DFT results

Calculations on orthorhombic TiIrO4 (space group No. 47) with r2SCAN meta-GGA yield a V/N of 11 Å³ per atom.

With r2SCAN meta-GGA, we obtain for rhombohedral Sr2EuSbO6 (space group No. 148) a V/N of 14 Å³ per atom.

With PBE+U, we obtain for rhombohedral Rb2Mn2O3(SeO3)2 (space group No. 160) a V/N of 16 Å³ per atom.

With r2SCAN meta-GGA, we obtain for rhombohedral TiW2Re2C4 (space group No. 166) (spin-unpolarized) a V/N of 11 Å³ per atom.

With r2SCAN+rVV10, we obtain for cubic Cs2CoMnF6 (space group No. 225) a V/N of 15 Å³ per atom.

Calculations on orthorhombic LiAgIn2Se4 (space group No. 17) with r2SCAN+rVV10 yield a V/N of 27 Å³ per atom.

With DFT (PBEsol), we obtain for hexagonal Sm5MgBi3 (space group No. 193) a V/N of 28 Å³ per atom.

With r2SCAN meta-GGA, we obtain for trigonal NaLiMnTe2 (space group No. 156) a V/N of 27 Å³ per atom.